Computed values

a hole-induced peroxide defect (self-trapped holes, net charge +2) in amorphous In-Ga-Zn oxide of atomic ratio In:Ga:Zn = 2:1:2 (on atoms up to a few Å from a valence-band-edge O atom initially bound to Zn at 1.85 and 1.90 Å and to In at 2.11 Å) was studied in HISS (remark: a learned potential made the glass; not checked against measurements, and a related check on crystals missed; one site in one model), where its transition level below conduction band (+2/0) equals 1.67 eV and its transition level above valence band (+2/0) equals 1.63 eV.
Within HSE06 (relaxed in HSE06), Cl on O's site in amorphous Ga-Zn oxide (Ga:Zn = 2:1) (at an O site originally bonded to Ga at 1.86 Å, Ga at 1.92 Å, Ga at 2.02 Å) (remark: a learned potential made the glass; not checked against measurements; one site in one model) is found to have a transition level below conduction band (+1/-1) of -0.01 eV.